Calculated properties

compound  space group  theory  largest spin moment on one atom [μB]
CdMnS2  R3m  DFT (PBE)  4.730
monoclinic GaFeLuO4  Cm  DFT (PBE)  3.565